| formula | space group | system | method | surface energy [J/m²] |
|---|---|---|---|---|
| Rb2CdCl4 | I4/mmm | (100) surface, 13.0 Å film | MACE-MPA-0 (machine-learned potential) | 0.17 |